DFT (PBEsol) run on the Σ39 (111) twist grain boundary in diamond-cubic Si (remark: from thin grains and few k-points, so it can be tenths of an eV off) finished: topmost occupied level with respect to the bulk VBM = -0.11 eV, lowest empty level relative to the bottom of the bulk conduction band = 0.13 eV
RPBE//rev-vdW-DF2 run on surface reaction Ti(NH3)I3_ads → Ti(NH2)I3_ads + H_ads on TiN(100), N/Ti termination finished: activation energy from the adsorbed reactant = 0.60 eV